DFT results

Crystal & Case & Method & Minimum Hirshfeld charge on a single Cl atom [e] & Most positive chlorine Hirshfeld atomic charge [e] & Minimum stockholder (Hirshfeld) spin population at an individual Cl atom & Maximum Hirshfeld spin population on a single Cl atom \\
\hline
gaseous CHCl=CHCl⁻ & doublet, much stretched, anion of: (Z)-1,2-dichloroethylene & ωB97X-D3(BJ) & -0.62 & -0.19 & 0.11 & 0.29 \\